Compound  Symmetry  System  Functional  Remark  Result
hydroxylated hexagonal La2O3(0001) surface at a coverage of 10.0 OH nm⁻²  -  surface O atom (bonded to H and 2 La, and to Ta of the adsorbate; donating an H bond to O; 0.1 Å above the adsorbate-free surface's top heavy atom) beside the adsorbed product of the step O-H* + Ta(NMe2)5 → O-Ta(NMe2)4* + HNMe2, coverage 0.83 per nm²  r²SCAN on r²SCAN+rVV10 geometries  one of several forms of this termination; the surface is metastable, as it has a lower form; the product may have lower forms  Bader charge of O (ground state) -1.32 e
zb-Zn0.67Mg0.33O with 4.17% S on the anion sublattice  -  stress-free, one quasi-random Zn32Mg16O46S2 cell  r²SCAN+rVV10  -  effective coordination number of S 4.0; mean bond length of S 2.254 Å
bare TiN(100) surface  -  ordered monolayer of the thiol C12H23F3S (R-SH → RS* + ½ H2, R = 12,12,12-trifluorododecyl), 3.74 molecules per nm², 1 per cell  r²SCAN+rVV10 on rev-vdW-DF2 geometries  this kind of calculation missed its lab check; such changes were mostly too negative  change in work function on coating 2.43 eV
gaseous Zr(N(CH3)2)3(NH2NH)  -  -  ωB97X-D3(BJ)  -  dipole moment 2.59 D
SiMe3Cl adsorbed on bare tetragonal SrTiO3(001), SrO-ended  -  coverage 0.83 per nm², intact  RPBE-D3//r²SCAN+rVV10  not checked against measurements; the real surface's reconstruction is left out; at best metastable, as a reacted form is lower in r2SCAN+rVV10  adsorption energy (negative if bound) -0.72 eV
gas-phase dissociative ionization e⁻ + LaCl3(PMe3) → LaCl2(PMe3) + Cl⁺ + 2 e⁻  -  -  ωB97M-V//ωB97X-D3(BJ)  not checked against measurements  thermochemical threshold energy at 0 K 18.69 eV
quartz (SiO2)  P3221  B-Hf pair (B_Si–Hf_Si), in its lowest form at each charge  HSE06  not checked against measurements  lowest principal value of the elastic dipole (positive if it expands the crystal) (charge -1, Fermi level at the valence band top) -3.3 eV; middle principal value of the elastic dipole (positive if it expands the crystal) (charge -1, Fermi level at the valence band top) 0.6 eV; highest principal value of the elastic dipole (positive if it expands the crystal) (charge -1, Fermi level at the valence band top) 7.8 eV
H-terminated Ge(111) (one H per top Ge atom) with 4.8 HCl per nm² adsorbed  -  removal of one surface atom as GeCl2(g), 1.25 nm² cell  HSE06//r²SCAN+rVV10  not checked against measurements; a rebuilt layer, which a real surface needn't reach; an upper bound  removal energy (at the easiest site found, with any ligands taken from the surface) 2.41 eV
second transition state in the aqueous cleavage of the Si-O bond of Si(OH)3-OH by H3PO4  -  no further explicit waters, etchant at 1 mol/L, associative path; at this point: Si-O breaks  B3LYP-D4/C-PCM  -  Si-O distance (bond to the leaving group) 2.657 Å; magnitude of the imaginary frequency 56 cm-1
bare Cu2O(111) surface  -  surface O atom (bonded to Cu, and to C and Al of the adsorbate; 1.2 Å above the adsorbate-free surface's top heavy atom) beside reacted AlEt3 (split into C4H10Al (on Cu and O) and C2H5O (with O from the slab, with no bond to the surface)), coverage 0.81 per nm²  HSE06 ΔSCF on r²SCAN+rVV10 geometries  its lab check passed, but had no case like this; another termination may be more stable; the surface is metastable, as it has a lower form; other products may be lower  core-level O 1s binding energy (from the vacuum level of the adsorbate-free surface, calibrated to one measured line) 537.13 eV; core-level O 1s binding-energy shift (relative to the substrate's own line) 1.45 eV
polar o-Hf0.25Zr0.75O2 with 3.12% of the cations replaced by Si  -  stress-free, one quasi-random Zr24Hf7SiO64 cell, uniform polarization reversal with the polar and spacer layers swapping roles  LDA  not checked against measurements  energy of the reversed state relative to the start, with the dopants left in place 1.0 meV per formula unit; spontaneous polarization (half the charge switched along c) 51.5 μC/cm²
intermediate of the gas-phase ligand exchange AlH(CH3CH(CH3)O)(CH3) + BH3 → AlH2(CH3CH(CH3)O) + BH2CH3  -  singlet, with both the old and the new bonds  PBE0-D3(BJ)//ωB97X-D3(BJ)  not checked against measurements  enthalpy at 298 K relative to the separated reactants -138.5 kJ/mol
AlBr2* → AlBr* + Br* on Mo(110)  -  -  r²SCAN+rVV10//rev-vdW-DF2  the same calculation in rev-vdW-DF2 missed its lab check; no saddle, as the path falls straight to the products; the top lies below the separated reactants or products  energy of the proposed path's top above the adsorbed reactant -0.06 eV
β-Si3N4(0001) (NH2: 6.0 nm⁻², NH: 6.0 nm⁻²)  -  band of the bend of NH bonded to two Si (the lower in wavenumber of 2 such; 3 modes per cell) at the reacting site before the step N-H* + HfBr4 → N-HfBr3* + HBr, 1.5 nm² cell  r²SCAN+rVV10  such values missed their lab check in r2SCAN+rVV10  harmonic wavenumber (intensity-weighted mean) 777 cm-1
3C-SiC  F-43m  Fe substitutional on Si (Fe_Si), 3C polytype, charge +2, spin 1, about Td symmetry, nucleus: Si with 4 C at 1.88 to 1.90 Å, 6.17 Å from the atom with the most spin, mean of 12 alike  r²SCAN on HSE06 geometries  may be spin-contaminated; the isotropic part lacks core polarization  isotropic ²⁹Si hyperfine coupling a -0.92 MHz; axial ²⁹Si hyperfine coupling b (A∥ = a + 2b) 0.03 MHz
Si self-diffusion along the Σ11 (113)[1-10] symmetric tilt grain boundary in diamond-cubic Si  -  charge 0  DD-PBE0  not checked against measurements; not relaxed in its magnetic state  activation energy in the easiest direction minus the bulk's -1.40 eV
P63mc ZnO containing 1.2×10²¹ cm⁻³ of Re_Zn substitutional defects (2.78% of Zn sites)  -  periodic array of neutral dopants, at the undoped r2SCAN lattice, site symmetry 1, no spin-orbit coupling  LAK on r²SCAN geometries  not checked against measurements; another form is close in energy, and other methods may prefer it  calculated gap between the doped cell's filled and empty bands (at the sampled k-points) 0.511 eV
short-circuited Mo(110)/Hf0.5Zr0.5O2(001)/Mo(110) capacitor with a polar Pca2_1 film  -  8 cation planes thick, ordered alloy, bcc Mo strained to fit the film, abrupt single-domain model, polarization counted from cubic fluorite, with 1 O added for each outermost cation at its top interface, polarized toward the top interface  LDA on r²SCAN+rVV10 geometries  not checked against measurements  out-of-plane electric field in the film (negative if it opposes the polarization) 0.1 MV/cm
reaction Al(Me-amd)(C2H5)* → Al(Me-amd)* + C2H5* on Al/Cu-terminated θ-CuAl2(101)  -  Me-amd: N,N'-dimethylacetamidinate  rev-vdW-DF2  this method missed its lab check  activation barrier from the adsorbed reactant 0.67 eV
amorphous In-Ga-Zn oxide (In:Ga:Zn = 4:1:1)  -  12 O atoms (those within 4 Å of the defect) at an O vacancy (charge 0; the missing O was bonded to 4 In; nearest metals In at 1.6 Å, In at 1.9 Å, In at 2.0 Å, In at 2.7 Å and In at 3.6 Å)  r2SCAN  not checked against measurements; a learned potential made the glass  mean initial-state O 1s binding-energy shift (relative to the same atoms without the defect) 0.09 eV
Te-site-doped CdTe (F-43m) with 9.0×10²⁰ P atoms per cm³ (6.25% of that sublattice)  -  periodic array of neutral dopants, at the undoped r2SCAN+rVV10 lattice, no spin-orbit coupling  HSE06 on r²SCAN geometries  this method missed its lab check  calculated change in the band gap (undoped host with as many holes in jellium) 0.003 eV; rise of the absorption edge (undoped host with as many holes in jellium) 0.398 eV; optical effective mass (undoped host with as many holes in jellium) 0.616 m_e; unscreened plasma energy (undoped host with as many holes in jellium) 1.42 eV
amorphous InGaZnO4 with 6.9 OH per nm²  -  band of the Ga-O stretch of O bonded to Ga and Mo (mixed with the Mo-O stretch of O bonded to Ga and Mo; one mode per cell) at the reacting site before the step O-H* + O-MoO2Cl* → (O)2MoO2* + HCl (earlier: MoO2Cl2 binds at O-H and loses Cl as HCl), 1.2 nm² cell  r²SCAN+rVV10  not checked against measurements; one small patch, and a learned potential made the glass; less sure, as it couples to atoms that were held  infrared intensity (per cell, field normal to the surface) 4.9 km/mol
Cl at the Σ9 (114)[1-10] symmetric tilt grain boundary in fcc Ir  -  substituting for Ir, 3.19 solute atoms per nm²  r²SCAN + Landauer transport  this method missed its lab check on pure metals' clean boundaries; a lower structure may exist; may not be converged  specific resistance added to the clean boundary's 0.176 fΩ m²; specific resistance 0.726 fΩ m²; mean electron reflection probability 59.8 %; Landauer conductance per area 0.8239 ×10¹⁵ S/m²
the aqueous cleavage of the In-As bond of In(OH)2(H2O)-AsH2 (a cluster model of InAs) by water  -  6 further explicit waters, in pure water, hydrolysis  PBE0-D3(BJ)/SMD//B3LYP-D4  this method missed its lab check; includes the metal's uptake of water; the metal may hold too few waters  Gibbs energy of the reactant complex relative to the separated reactants (25 °C) -21.5 kJ/mol; Gibbs energy of the first transition state relative to the separated reactants (2 H transfers, 25 °C) 65.8 kJ/mol; Gibbs energy of the intermediate relative to the separated reactants (with the bond whole and no new group other than water on the metal, 25 °C) 21.9 kJ/mol; Gibbs energy of the second transition state relative to the separated reactants (In-As breaks, 25 °C) 38.6 kJ/mol; Gibbs energy of the product complex relative to the separated reactants (25 °C) 39.8 kJ/mol